At the r²SCAN+rVV10 level, ordered AlSe₀.₅S₀.₅ (space group P6̄m2) shows a softest optical mode frequency at q = 0 (negative if unstable) of 23.88 cm-1.

At the r2SCAN level, CuAl₇ (space group C2/m) ((001) in-plane biaxial strain of -1.2%) shows a volume of 15.0 Å³ per atom.